First-principles data

Compound & Space group & Theory & Result \\
\hline
cubic Pa$_{2}$Os$_{6}$B & Fm$\bar{3}$m & r²SCAN, with independent particles & thin-film extinction coefficient (k) at λ = 193 nm 2.86; Re(ñ) of the film at 193 nm 1.63 \\
tetragonal AgReF$_{6}$ & P4$_{2}$/mcm & r²SCAN with the gap of HSE06, with independent particles & thin-film extinction coefficient (k) at λ = 193 nm 0.37; Re(ñ) of the film at 193 nm 2.17 \\
hexagonal GdIr$_{3}$B$_{2}$ & P6/mmm & r²SCAN, with independent particles & thin-film extinction coefficient (k) at λ = 193 nm 1.87; Re(ñ) of the film at 193 nm 2.19 \\
monoclinic LaCO & C2/m & r²SCAN with the gap of HSE06, with independent particles & thin-film extinction coefficient (k) at λ = 193 nm 0.98; Re(ñ) of the film at 193 nm 2.97 \\
tetragonal Fe$_{2}$CoCu & I4/mmm & r²SCAN, with independent particles & thin-film extinction coefficient (k) at λ = 193 nm 1.79; Re(ñ) of the film at 193 nm 1.19 \\
orthorhombic Sr$_{3}$Zr$_{2}$O$_{7}$ & Cmcm & r²SCAN with the gap of HSE06, with independent particles & thin-film extinction coefficient (k) at λ = 193 nm 0.52; Re(ñ) of the film at 193 nm 2.66 \\
C15 TiCr$_{2}$ & - & r²SCAN, with independent particles & thin-film extinction coefficient (k) at λ = 193 nm 2.36; Re(ñ) of the film at 193 nm 0.84; thickness giving an optical density (OD) of 3 at a wavelength of 193 nm 48 nm \\
Y3Te2S & P-3m1 & r²SCAN+rVV10, with independent particles & thin-film extinction coefficient (k) at λ = 193 nm 1.94; Re(ñ) of the film at 193 nm 1.97 \\